DFT results

When an isolated pair of neutral Si and Os atoms (lowest electronic state found, relative to the separate atoms) is calculated with scalar-relativistic LDA (remark: not checked against measurements), the interaction energy (0.6 Å apart) is 823.5 eV, the interaction energy (0.7 Å apart) is 484.4 eV and the interaction energy (0.8 Å apart) is 296.2 eV. When an isolated neutral N–Co atom pair (state: lowest found, energy reference: free atoms) is calculated with scalar-relativistic r2SCAN (remark: not checked against measurements), the interaction energy (0.125 Å apart) is 9226.0 eV, the interaction energy (0.15 Å apart) is 6690.7 eV, the interaction energy (0.2 Å apart) is 3802.0 eV, the interaction energy (0.25 Å apart) is 2340.2 eV, the interaction energy (0.3 Å apart) is 1541.7 eV and the interaction energy (0.35 Å apart) is 1070.5 eV. When an isolated neutral Ba–Au atom pair (state: lowest found, energy reference: free atoms) is calculated with scalar-relativistic r2SCAN (remark: not checked against measurements), the interaction energy (1.5 Å apart) is 37.45 eV, the interaction energy (1.6 Å apart) is 23.79 eV, the interaction energy (1.8 Å apart) is 8.828 eV, the interaction energy (2 Å apart) is 2.070 eV, the interaction energy (2.2 Å apart) is -1.074 eV and the interaction energy (2.4 Å apart) is -2.521 eV. We ran scalar-relativistic r2SCAN on an isolated pair of neutral Sc and In atoms (lowest electronic state found, relative to the separate atoms) (remark: not checked against measurements) and found that its interaction energy (0.7 Å apart) is 583.4 eV, its interaction energy (0.8 Å apart) is 353.3 eV, its interaction energy (0.9 Å apart) is 225.2 eV, its interaction energy (1 Å apart) is 149.0 eV, its interaction energy (1.1 Å apart) is 100.6 eV and its interaction energy (1.2 Å apart) is 68.57 eV. When an isolated neutral Ar–Fe atom pair (state: lowest found, energy reference: free atoms) is calculated with scalar-relativistic LDA (remark: not checked against measurements), the interaction energy (1.8 Å apart) is 1.798 eV, the interaction energy (2 Å apart) is 0.663 eV, the interaction energy (2.2 Å apart) is 0.191 eV, the interaction energy (2.4 Å apart) is 0.017 eV, the interaction energy (2.6 Å apart) is -0.045 eV and the interaction energy (2.8 Å apart) is -0.066 eV. We ran scalar-relativistic LDA on an isolated neutral Li–Na atom pair (state: lowest found, energy reference: free atoms) (remark: not checked against measurements) and found that its interaction energy (2 Å apart) is -0.098 eV, its interaction energy (2.2 Å apart) is -0.506 eV and its interaction energy (2.4 Å apart) is -0.759 eV. We ran scalar-relativistic PBE0 on an isolated neutral Co–Zr atom pair (state: lowest found, energy reference: free atoms) (remark: not checked against measurements) and found that its interaction energy (0.25 Å apart) is 10946.4 eV, its interaction energy (0.3 Å apart) is 7134.5 eV, its interaction energy (0.35 Å apart) is 4747.4 eV, its interaction energy (0.4 Å apart) is 3306.3 eV, its interaction energy (0.45 Å apart) is 2365.6 eV and its interaction energy (0.5 Å apart) is 1723.0 eV. We ran scalar-relativistic ωB97M-V on an isolated pair of neutral N and Re atoms (lowest electronic state found, relative to the separate atoms) (remark: not checked against measurements; lacks spin-orbit coupling, which matters here) and found that its interaction energy (1.4 Å apart) is -2.463 eV and its interaction energy (1.5 Å apart) is -4.326 eV. We ran scalar-relativistic ωB97M-V on an isolated neutral Cu–Hf atom pair (state: lowest found, energy reference: free atoms) (remark: not checked against measurements) and found that its interaction energy (0.8 Å apart) is 403.8 eV and its interaction energy (0.9 Å apart) is 235.9 eV. We ran scalar-relativistic LDA on an isolated neutral Xe–Re atom pair (state: lowest found, energy reference: free atoms) (remark: not checked against measurements; lacks spin-orbit coupling, which matters here) and found that its interaction energy (2 Å apart) is 5.092 eV, its interaction energy (2.2 Å apart) is 2.360 eV, its interaction energy (2.4 Å apart) is 1.040 eV, its interaction energy (2.6 Å apart) is 0.442 eV, its interaction energy (2.8 Å apart) is 0.168 eV and its interaction energy (3 Å apart) is 0.029 eV. We ran scalar-relativistic MP2 on an isolated neutral B–Si atom pair (state: lowest found, energy reference: free atoms) (remark: not checked against measurements; less sure, as one determinant describes the pair poorly) and found that its interaction energy (1.4 Å apart) is 1.596 eV. We ran scalar-relativistic CCSD(T) on an isolated neutral Y–W atom pair (state: lowest found, energy reference: free atoms) (remark: not checked against measurements; lacks spin-orbit coupling, which matters here; less sure, as one determinant describes the pair poorly) and found that its interaction energy (2 Å apart) is -0.829 eV and its interaction energy (2.2 Å apart) is -1.674 eV.